When an N atom (bonded to 3 Si at 1.68 to 1.82 Å; 2.8 Å from the defect's centre; 6.6 Å into the amorphous Si3N4 from the interface) at an N dangling bond (backed by two Si) (charge -1; 5.1 Å into the amorphous Si3N4 from the interface) in a stack of structural model 2 of the SiO2 film on Si3N4 is calculated with r2SCAN ΔSCF on HSE06 geometries (remark: atoms' shifts narrowly missed their lab check; one small model of the interface), the core-level N 1s binding-energy shift (relative to the same atom without the defect) is -0.89 eV.
When an N atom (bonded to N, and to Hf of the surface) of intact adsorbed N2O on amorphous HfO2 bearing 6.7 OH groups per square nanometer (θ = 0.84 nm⁻²) is calculated with PBEsol ΔSCF on r2SCAN+rVV10 geometries (remark: not checked against measurements; one small patch, and a learned potential made the glass; less sure, as electrons probably drifted into a level that the hole pulls down), the core-level N 1s binding-energy shift (relative to N bonded to N in gaseous N2O) is -1.94 eV.
We ran r2SCAN ΔSCF on r2SCAN+rVV10 geometries on an N atom (in a molecule with no bond to the surface; bonded to 2 N; accepting 2 H bonds from O) of intact adsorbed benzotriazole on low-cristobalite SiO2 (101) facet terminated by single silanols at 4.9/nm² (θ = 0.61 nm⁻²) (remark: not checked against measurements) and found that its core-level N 1s binding-energy shift (relative to N bonded to 2 N in gaseous benzotriazole) is 0.18 eV, its initial-state part of the N 1s shift (relative to N bonded to 2 N in gaseous benzotriazole) is 0.99 eV and its final-state (screening) part of the N 1s shift (relative to N bonded to 2 N in gaseous benzotriazole) is -0.81 eV.
When interstitial H in h-BN (P63/mmc) (at the measured lattice, charge +1, atom: N with 1 H at 1.04 Å and 3 B at 1.53 Å, 1.0 Å from the defect) is calculated with HSE06 ΔSCF on r2SCAN geometries (remark: such values missed their lab check), the core-level N 1s binding-energy shift (relative to the perfect crystal) is 3.56 eV.
We ran PBEsol ΔSCF on HSE06 geometries on an N atom (bonded to 3 Si at 1.80 to 1.88 Å; 1.0 Å into the amorphous Si3N4 from the interface) in a stack of Si3N4/Si(111) (remark: atoms' shifts narrowly missed their lab check; one small model of the interface) and found that its core-level N 1s binding-energy shift (relative to the mean line inside the amorphous Si3N4) is -0.04 eV, its initial-state part of the N 1s shift (relative to the mean line inside the amorphous Si3N4) is 0.80 eV and its final-state (screening) part of the N 1s shift (relative to the mean line inside the amorphous Si3N4) is -0.84 eV.
We ran HSE06 ΔSCF on r2SCAN+rVV10 geometries on an N atom (in C2H6N; bonded to 2 C, and to 2 Zn of the surface; one of 2 alike) of the adsorbed product of the step Hf(NMe2)3* → Hf(NMe2)2* + NMe2* (earlier: Hf(NMe2)4 dissociates at its bond to NMe2) on ZnO(10-10) (wurtzite, clean surface) (θ = 0.75 nm⁻²) (remark: not checked against measurements; the product may have lower forms) and found that its core-level N 1s binding-energy shift (relative to N bonded to 2 C and Hf in gaseous Hf(NMe2)4) is 0.60 eV.
We ran r2SCAN ΔSCF on Hf on Si's site in beta-Si3N4 (P63/m) (charge 0, atom: N with 2 Si at 1.71 Å and 1 Hf at 2.00 Å, 2.0 Å from the defect) (remark: such values missed their lab check) and found that its core-level N 1s binding-energy shift (relative to the same site in the perfect crystal) is -0.56 eV, its core-level N 1s binding-energy shift (relative to the mean over N's sites in the perfect crystal) is -0.46 eV, its initial-state part of the N 1s shift (relative to the same site in the perfect crystal) is -0.35 eV and its final-state (screening) part of the N 1s shift (relative to the same site in the perfect crystal) is -0.21 eV.
When an N atom (bonded to 2 H and C, and to Ru of the surface) of intact adsorbed tBuNH2 on pristine RuAl (110) facet (θ = 1.00 nm⁻²) is calculated with RPBE ΔSCF on r2SCAN+rVV10 geometries (remark: not checked against measurements), the core-level N 1s binding-energy shift (relative to N bonded to 2 H and C in gaseous tBuNH2, after adding the adsorbate-free surface's work function) is -0.15 eV.